Ti6C5O in C2/m, #12 | LAK | density of states within about 0.4 eV of the Fermi energy 0.255 states/eV per atom
Ti3Nb2V2N7 in R3m, #160 | AM05 | density of states within about 0.4 eV of the Fermi energy 0.579 states/eV per atom
ordered Ga1.5Al1.5N2P in P3m1, #156, [11-20] axis strained uniaxially by -4.5% | DFT-HSE06 | density of states within about 0.4 eV of the Fermi energy 0.045 states/eV per atom
CrPt12Zn3 in P4/mmm | WC | density of states within about 0.4 eV of the Fermi energy 0.850 states/eV per atom | spin polarization near the Fermi level 15.66 % | maximum atom-resolved spin moment 2.697 μ_B
WTiSi2C4 in P3m1, #156, ordered P3m1 structure with 20% unlike-atom pairs | DFT-r2SCAN (remark: doubtful: the average over energy may be far from the value at the Fermi level itself, and can even change the other way) | density of states within about 0.4 eV of the Fermi energy 0.267 states/eV per atom
Ru3GaGe2 in P63/mmc, #194 | DFT-HSE06 | density of states within about 0.4 eV of the Fermi energy 0.684 states/eV per atom
Ba6Bi3N2 in I4/mmm | vdW-DF2 | density of states within about 0.4 eV of the Fermi energy 1.244 states/eV per atom
Cd2SnS3 in Immm, #71 | AM05 | density of states within about 0.4 eV of the Fermi energy 0.118 states/eV per atom
Ti6NbWFe4 in I4/mmm, #139 | DFT-PBEsol | density of states within about 0.4 eV of the Fermi energy 0.715 states/eV per atom
Sc2Ti2Ni7Pd5 in I-42m, #121, ε_biax = +1.5% in the (001) plane | DFT-r2SCAN | density of states within about 0.4 eV of the Fermi energy 0.739 states/eV per atom | strain energy 3.902 meV per atom | mean in-plane normal stress in the tension-positive convention 3.236 GPa
FePtCu in Imm2, #44, ↑↑↓ | DFT-PBEsol | density of states within about 0.4 eV of the Fermi energy 0.885 states/eV per atom | spin polarization near the Fermi level -6.61 % | maximum atom-resolved spin moment 2.855 μ_B | energy difference E − E(ferromagnetic start) 150.2 meV per Fe atom
ZrTaC2 in P-3m1, #164 | DFT-r2SCAN | density of states within about 0.4 eV of the Fermi energy 0.237 states/eV per atom | VRH shear modulus G 206.3 GPa | modulus of elasticity (Hill average) 497.2 GPa | c11 544.3 GPa | c12 140.6 GPa | c13 156.0 GPa
Fe6In2SnPb3 in Imm2, at 9 GPa | DFT-HSE06 (remark: not the ground state) | density of states within about 0.4 eV of the Fermi energy 0.330 states/eV per atom | spin polarization near the Fermi level -9.97 % | maximum atom-resolved spin moment 2.925 μ_B
CuBr2 in Pa-3 | DFT-PBEsol | density of states within about 0.4 eV of the Fermi energy 0.984 states/eV per atom | spin polarization near the Fermi level -6.25 %
SrCu2NiF8 in P2/m, #10 | DFT-PBEsol (remark: not the ground state) | density of states within about 0.4 eV of the Fermi energy 0.510 states/eV per atom | spin polarization near the Fermi level -82.38 % | maximum atom-resolved spin moment 1.764 μ_B
Pb4N2Se in Cmcm, #63 | DFT-r2SCAN | density of states within about 0.4 eV of the Fermi energy 0.114 states/eV per atom
Pd3Pt3Ge8 in Pm, #6, ordered Pm structure with 75% unlike-atom pairs | DFT-PBEsol | density of states within about 0.4 eV of the Fermi energy 0.354 states/eV per atom | energy relative to the P2/m ordering with 100% unlike pairs -1.523 meV per atom
Pt2NiAl3 in P-4m2 | DFT (LDA) | density of states within about 0.4 eV of the Fermi energy 0.493 states/eV per atom
Ba6Mn2N6O in R-3 | PBEsol+SOC | density of states within about 0.4 eV of the Fermi energy 0.393 states/eV per atom | maximum atom-resolved spin moment 0.494 μ_B | magnitude of the largest atomic orbital magnetic moment 0.019 μ_B
Y5Zn3 in P63/mcm, #193 | DFT (LDA) | density of states within about 0.4 eV of the Fermi energy 1.446 states/eV per atom
ZrPdCuIn in P42/mmc | DFT-PBEsol | density of states within about 0.4 eV of the Fermi energy 0.424 states/eV per atom
Pb3FeNb2O9 in P-3m1, on the lattice of Ba3FeNb2O9 | DFT-PBEsol | density of states within about 0.4 eV of the Fermi energy 0.209 states/eV per atom | spin polarization near the Fermi level -89.54 % | maximum atom-resolved spin moment 3.616 μ_B
Mo2As2P in Imm2, Imm2 order with 30% unlike pairs | DFT (LDA) | density of states within about 0.4 eV of the Fermi energy 0.266 states/eV per atom
Fe3Ir2PdNi6 in Pmm2, #25, lattice parameters set to Fe3Co2PdNi6 values | DFT-PBEsol | density of states within about 0.4 eV of the Fermi energy 1.042 states/eV per atom | spin polarization near the Fermi level -27.42 % | maximum atom-resolved spin moment 2.874 μ_B